crystal; space group; functional; remark; ΔE_f [eV atom⁻¹]; experiment
Ga4AlBN6; R3; LDA; -; -0.97; -
V2PtC; R3m, rhombohedral; PET-OMat-S (machine-learned potential); -; -0.58; -
InSbTeSSe; Pm, monoclinic; SCAN+rVV10; -; -0.21; -
Ag2CdSnSe4; I-42m, tetragonal; HSE06; doubtful: it includes the strain energy of another functional's geometry; -0.45; Ag2CdSnSe4 (orthorhombic, Cmc21): formation enthalpy = -0.3897 eV/atom (298 K, EMF)
Mg4Co; I4/m; HSE06; -; 0.17; -
CaZn3Al; I4mm; LDA; doubtful: it includes the strain energy of another functional's geometry; -0.22; -
L10 VIr; P4/mmm; revTPSS; -; -0.50; -
LiLuC; F-43m, cubic; r2SCAN; -; -0.36; -